DFT results

Cs2InCl5 in No. 123, +1% uniaxial strain along [100] by PBEsol -> effective mass of electrons 0.63 mₑ
KLaSn2O6 in No. 121, +1% biaxial strain in the (001) plane by r²SCAN -> effective mass of electrons 0.33 mₑ
C4H9NO4Se in No. 7 by rVV10 (remark: doubtful) -> effective mass of electrons 2.91 mₑ
Tl2NbO3F in No. 107, -1.5% uniaxial strain along [100], other dimensions held by r²SCAN (remark: doubtful) -> effective mass of electrons 0.48 mₑ